First-principles data

* orthorhombic Al1 F7 Mg1 Na2 in Imma: r2SCAN+rVV10 calculated band gap 7.81 eV
* cubic Mg3 S4 Zn1 in P-43m: r2SCANh calculated band gap 4.21 eV
* tetragonal Mg4 Se1 Te3 in P-4m2: HSE06 calculated band gap 3.05 eV
* Sr3SiO5 in P4/ncc: r²SCAN calculated band gap 4.65 eV
* orthorhombic Ga1 La1 O3 in Imma: HSE06 calculated band gap 5.21 eV; vs experiment: Ga1 La1 O3 (orthorhombic perovskite, Pnma): band gap = 4.4 eV
* monoclinic Hg8 Mg7 Ni1 O16 in C2/m: r2SCANh calculated band gap 2.51 eV
* tetragonal B1 O4 V1 in I-4: an optimally tuned hybrid calculated band gap 5.41 eV
* triclinic Al6 Lu17 O36 Zr1 in P1: HSE06 calculated band gap 1.29 eV
* tetragonal Ge1 S6 Si2 in I-42d: HSE06 calculated band gap 3.87 eV
* LuWO4 in P2/c: HSE06 calculated band gap 1.57 eV
* orthorhombic Al1 N1 Zr3 in Cmcm: HSE06 calculated band gap 0.00 eV
* ThRu2Ge2 in I4/mmm: r²SCAN calculated band gap 0.00 eV
* orthorhombic Ca5 O12 P2 Si1 in P2_12_12_1: HSE06 calculated band gap 6.63 eV; vs experiment: Ca5 O12 P2 Si1 (Pnma): optical gap = 5.16 eV (powder, diffuse reflectance)
* orthorhombic Se3 Tb2 in Pnma: HSE06 (remark: 4f levels left out) calculated band gap 0.92 eV
* orthorhombic O5 Sc2 Sr2 in Ima2: DD-r2SCANH with spin-orbit coupling calculated band gap 5.86 eV
* orthorhombic Ge3 Se2 Te1 in Cmc2_1: HSE06 calculated band gap 0.05 eV